Simulation summary

HfZr₃Ag₂ (P4mm) was studied in PET-OMAD-S (machine-learned potential), where its formation enthalpy equals -0.12 eV/atom.

RbAgZrF₆ (P312) was studied in r²SCAN, where its formation enthalpy equals -3.19 eV/atom.

BaCuAs₂ (Cmcm) was studied in GGA-PBEsol, where its formation enthalpy equals -0.67 eV/atom.

LaZrCo2Ge2 (P-3m1) was studied in vdW-DF-cx (remark: doubtful: it includes the strain energy of another functional's geometry), where its formation enthalpy equals -0.70 eV/atom.